DFT results

orthorhombic Al$_6$Cu$_6$Er (space group Immm) was studied in r2SCAN meta-GGA, where its G equals 85 GPa and its Young's modulus of elasticity equals 209 GPa.